At the optB88-vdW level, a substitutional selenium impurity at the sulfur site in cobalt sulfide (CoS2) [Pa-3, #205] (12.5% Se substitution) shows a density of states within about 0.4 eV of the Fermi energy of 0.600 states/eV per atom, a DOS spin polarization near E_F of 16.38 % and a largest single-site spin moment (m_max) of 0.806 Bohr magnetons.
At the WC level, a sheet of niobium tungsten telluride (NbWTe4) (remark: doubtful) shows a density of states within about 0.4 eV of the Fermi energy of 0.566 states/eV per atom.
At the PBEsol level, Al2B2P3Sb [P1, #1] shows a density of states within about 0.4 eV of the Fermi energy of 0.181 states/eV per atom.
At the r2SCAN level, a substitutional arsenic impurity at the aluminum site in CsCl-type RuAl (1 out of 16) shows a density of states within about 0.4 eV of the Fermi energy of 0.640 states/eV per atom.
According to PBEsol, a neutral missing hafnium atom (site 1 of 3) in Hf5CN4 [R-3m, #166] (30-atom supercell) (remark: doubtful) has a density of states within about 0.4 eV of the Fermi energy of 0.220 states/eV per atom.
According to LDA (VWN), Pd substituting for Ni (next to 4 Co, 4 Fe and 4 Ni) in Fe2Co3Ni3 [P-4m2] (16.7% Pd) has a density of states within about 0.4 eV of the Fermi energy of 0.964 states/eV per atom, a DOS spin polarization near E_F of -47.87 %, a M_tot per cell of 23.88 Bohr magnetons and a largest single-site spin moment (m_max) of 2.796 Bohr magnetons.
At the r2SCAN level, lithium zinc antimonide (LiZnSb) [Pmmn, #59] (+0.5% biaxial strain in the (100) plane) shows a density of states within about 0.4 eV of the Fermi energy of 0.062 states/eV per atom.
At the PBEsol level, a substitutional ruthenium impurity at the iron site (next to 4 Co, 4 Fe and 4 Ni) in Fe6Co3PdNi2 intermetallic [Cmmm, #65] (16.7% Ru substitution) shows a density of states within about 0.4 eV of the Fermi energy of 1.129 states/eV per atom, a DOS spin polarization near E_F of -6.28 %, a M_tot per cell of 17.28 Bohr magnetons and a largest single-site spin moment (m_max) of 2.602 Bohr magnetons.
According to r2SCAN, Au [Fm-3m, #225] (remark: doubtful: the k-mesh, or the interpolation on it, may be too coarse) has a density of states within about 0.4 eV of the Fermi energy of 0.331 states/eV per atom.
At the revPBE level, HfZr2N3 [P-3m1] shows a density of states within about 0.4 eV of the Fermi energy of 0.266 states/eV per atom.
At the PBEsol level, ordered Ta0.25Nb0.75Al3 [Pmmm, #47] shows a density of states within about 0.4 eV of the Fermi energy of 0.164 states/eV per atom.
At the PBEsol level, neutral antisite lithium on the cobalt sublattice (site 1 of 2) in LiCo2 intermetallic [P63/mmc, #194] (36-atom supercell) shows a density of states within about 0.4 eV of the Fermi energy of 0.971 states/eV per atom, a DOS spin polarization near E_F of -55.46 %, a M_tot per cell of 33.53 Bohr magnetons and a largest single-site spin moment (m_max) of 1.644 Bohr magnetons.